DFT results

amorphous multicomponent oxide with In, Ga and Zn cations in a mole ratio of 5:1:6, In atom (with a share of the trapped electrons; neighbours O at 2.14, 2.27, 2.34 and 2.42 Å; nearest metal Zn at 2.84 Å; 1.57 Å from the defect) at an O vacancy holding one H (charge -1; as H on metal; the missing O was bonded to 2 In and 2 Zn; nearest metals In at 1.6 Å, In at 1.9 Å, In at 2.5 Å, Zn at 2.5 Å and Zn at 2.8 Å) by r²SCAN ΔSCF (remark: not checked against measurements; a learned potential made the glass; it may ionize in a larger cell; metals trap two of the electrons, and in HSE06 such forms are almost never as stable as charge +1; includes a lasting rearrangement of the glass; without the cell's charged background, about 0.2 eV higher per unit of positive charge) → In 3d binding energy relative to the average for indium in the defect-free film -0.05 eV
BPSG with an atomic ratio B:P:Si = 3:2:14 (modeled as Si₂₈B₆P₄O₇₅), reaction Si-O + H2 → Si-H + H-O of one molecule with one Si-O bond, one site selected for a low-lying product, d(Si–O) = 1.62 Å, ∠Si–O–B = 121°, attacked Si with 4 O neighbors, leaving O with 1 B and 1 Si by rev-vdW-DF2 on r²SCAN+rVV10 geometries (remark: the same calculation in r2SCAN+rVV10 missed its lab check on reaction energies; the glass is a bond-switching model; other bonds change too; includes a lasting rearrangement of the glass) → energy of the product minus that of the free molecule plus the empty glass 0.45 eV
clean α-Al₂O₃(0001) surface with an adsorbed Mo_6 cluster, no reaction with the surface by r²SCAN+rVV10 (remark: this method missed its lab check; the flat form isn't level) → energy of the heaped or upright form less the flat-lying form -0.12 eV
gaseous TiCpBr3, name: tribromo(cyclopentadienyl)titanium by ωB97M-V without VV10//ωB97X-D3(BJ) (remark: not checked against measurements) → average static electronic dipole polarizability 22.8 Å³
RhSn2 [I4/mcm], r2SCAN structure by HSE06 + Boltzmann transport with a constant relaxation time (remark: the same calculation in r2SCAN missed its lab check on Hall coefficients for a constant mean free path) → ordinary low-field Hall coefficient RH for B ∥ a at 295 K (negative for electrons) 3.80 ×10⁻¹⁰ m³/C, low-field ordinary RH (295 K, H ∥ c) 0.934 ×10⁻¹⁰ m³/C, ordinary ⟨RH⟩ (295 K, B → 0, orientation average) 2.84 ×10⁻¹⁰ m³/C
amorphous multicomponent oxide with In, Ga and Zn cations in a mole ratio of 1:3:2, Zn atom (bonded to 4 O; 3.82 Å from the defect) at an O vacancy holding two H (charge 0; as two H on metals; the missing O was bonded to 2 In and 1 Ga; nearest metals In at 1.8 Å, Ga at 1.8 Å, In at 2.3 Å, Ga at 3.1 Å and Ga at 3.2 Å) by r²SCAN (remark: not checked against measurements; a learned potential made the glass; with the core hole its sign may differ) → initial-state ΔBE(Zn 1s) vs. the Zn mean in the defect-free film -0.24 eV, Zn 1s binding energy shift without final-state effects, relative to the same atom in the absence of the defect -0.03 eV
splitting of CH₃C(CH₂)CHC(CH₂)(CH₃)O* into co-products CH₃C(CH)CH₂* and CH₃C(CH₂)O* on the (101̄5) face of ruthenium by optB88-vdW//rev-vdW-DF2 (remark: the same calculation in rev-vdW-DF2 missed its lab check) → barrier height from the adsorbed reactant to the transition state 0.75 eV
gas-phase reaction AlMe2(acac) → AlMe(acac) + Me, acac: acetylacetonato by PBE0-D3(BJ) (remark: not checked against measurements) → bond-breaking enthalpy at 298 K 354.0 kJ mol⁻¹, reaction entropy at 298 K and 1 bar 161 J/(mol K)